[DFT-PBEsol] NiCoCr2Sb2 [R3m], neutral cobalt vacancy defect (v(Co)), 24-atom cell, from the pure elements: formation enthalpy = 0.8 eV
[DFT-PBEsol] Hg5CdTe6 [P31m], neutral cadmium antisite on the tellurium site (Cd(Te)) (site 2 of 3), 36-atom cell, from the pure elements (remark: doubtful): formation enthalpy = 1.7 eV